Calculated properties

CaInAlS4 in I-4 was studied in r2SCAN meta-GGA, where its maximum electromechanical coupling coefficient k_t² equals 11.1 %, its d$_{33}$,max equals 38.4 pC/N, its maximum longitudinal piezoelectric constant e$_{33}$ equals 0.87 C/m², its largest transverse piezoelectric stress coefficient e$_{31}$,f of a film clamped in plane equals 1.65 C/m², its maximum piezoelectric voltage constant g$_{33}$ equals 239.0 mV m/N and its maximum energy harvesting figure of merit e$_{31}$,f²/ε equals 18.4 GPa. Li$_2$CaSiO$_4$ in Pmc2$_1$, orthorhombic was studied in r2SCAN meta-GGA, where its maximum electromechanical coupling coefficient k_t² equals 3.5 %, its d$_{33}$,max equals 8.1 pC/N, its maximum longitudinal piezoelectric constant e$_{33}$ equals 0.66 C/m², its largest transverse piezoelectric stress coefficient e$_{31}$,f of a film clamped in plane equals 1.32 C/m², its maximum piezoelectric voltage constant g$_{33}$ equals 72.0 mV m/N and its maximum energy harvesting figure of merit e$_{31}$,f²/ε equals 16.1 GPa. Na$_3$NO$_4$ in Cm, monoclinic was studied in r2SCAN meta-GGA, where its maximum electromechanical coupling coefficient k_t² equals 7.5 % and its maximum longitudinal piezoelectric constant e$_{33}$ equals 0.74 C/m². BaW$_2$TeO$_9$ in P2$_1$, monoclinic was studied in r2SCAN meta-GGA, where its maximum electromechanical coupling coefficient k_t² equals 3.3 %, its d$_{33}$,max equals 9.9 pC/N, its maximum longitudinal piezoelectric constant e$_{33}$ equals 0.87 C/m², its largest transverse piezoelectric stress coefficient e$_{31}$,f of a film clamped in plane equals 0.59 C/m², its maximum piezoelectric voltage constant g$_{33}$ equals 48.1 mV m/N and its maximum energy harvesting figure of merit e$_{31}$,f²/ε equals 1.6 GPa.